## NbRhAu (space group #107), neutral Rh antisite on the Au site (Rh_Au), 27 atoms per supercell, pure elements as reference
DFT (r2SCAN) results
formation energy: -0.29 eV

## Cs2KZrOF5 (space group I4mm), neutral H interstitial, 30-atom cell, from the pure elements
SevenNet-l3i5 (machine-learned potential) results
formation energy: 0.29 eV

## Ti3CoAl8 (space group #10), neutral Al vacancy defect (Vac_Al) (site 4 of 5), 24 atoms per supercell, pure elements as reference
DFT (LDA) results
remark: doubtful: it includes the strain energy of another functional's geometry
formation energy: 2.80 eV

## Fe5Ni6Si (space group #12), neutral Ni vacancy defect (Vac_Ni) (next to 6 Fe, 4 Ni and 2 Si), 24 atoms per supercell, pure elements as reference
DFT (PBEsol) results
formation energy: 1.96 eV

## ordered BaMg1.5Zn0.5 (space group #166), neutral H interstitial (H_i), 24 atoms per supercell, pure elements as reference
OFR2 results
remark: doubtful: it includes the strain energy of another functional's geometry
formation energy: -0.46 eV

## La5Pb3S (space group P63/mcm), neutral S vacancy, 36-atom cell, from the pure elements
PET-OMat-S (machine-learned potential) results
formation energy: 4.29 eV

## Al2SnO5 (space group #63), neutral Al vacancy defect (Vac_Al), 48 atoms per supercell, pure elements as reference
hybrid DFT (HSE06) results
formation energy: 12.93 eV

## Ti3AgAl4 (space group #10), neutral Ag vacancy defect (Vac_Ag), 32 atoms per supercell, pure elements as reference
AM05 results
remark: doubtful: it includes the strain energy of another functional's geometry
formation energy: 1.07 eV

## ordered In0.2Ga0.8N (space group #44), neutral H interstitial (H_i), 30 atoms per supercell, pure elements as reference
TM results
remark: doubtful: it includes the strain energy of another functional's geometry
formation energy: 2.22 eV

## La3AgAl3Ge2 (space group #157), neutral Ge antisite on the Al site (Ge_Al), 27 atoms per supercell, pure elements as reference
DFT (LDA) results
remark: doubtful: it includes the strain energy of another functional's geometry
formation energy: -0.06 eV

## Pb3Sn3SSe5 (space group #156), neutral Sn antisite on the Se site (Sn_Se) (site 2 of 5), 36 atoms per supercell, pure elements as reference
r2SCAN+SOC results
remark: doubtful: it includes the strain energy of another functional's geometry
formation energy: 2.28 eV

## AgBiOSe (space group #129), neutral Bi vacancy defect (Vac_Bi), 32 atoms per supercell, pure elements as reference
PET-OMat-S (machine-learned potential) results
formation energy: 2.60 eV

## Ti5Ga2C3 (space group R-3m), neutral Ti-on-Ga antisite, 40-atom cell, from the pure elements
SOGGA results
remark: doubtful: it includes the strain energy of another functional's geometry
formation energy: 1.58 eV

## grattarolaite (Fe3PO7), neutral O vacancy defect (Vac_O) (3-fold site), 33 atoms per supercell, pure elements as reference
DFT (PBEsol) results
remark: not the ground state
formation energy: 2.65 eV

## ScCoTiSi2 (space group #12), neutral Sc antisite on the Ti site (Sc_Ti), 30 atoms per supercell, pure elements as reference
DFT (LDA) results
remark: doubtful: it includes the strain energy of another functional's geometry
formation energy: -0.38 eV

## Sc2S (space group #129), neutral O interstitial (O_i), sulfur-rich, 24 atoms/cell
DFT (r2SCAN) results
formation energy: -5.74 eV